Calculations on a Cl substitutional on S (Cl_S) (site 1 of 3) in MoWS3Te (P3m1, #156) (8.33% Cl-doped) with PBE+D3(BJ) yield a lattice constant a of 3.232 Å, a c of 12.48 Å, a mean dopant-site bond length (CN = 3) of 2.523 Å and a change in average atomic volume of 0.089 %.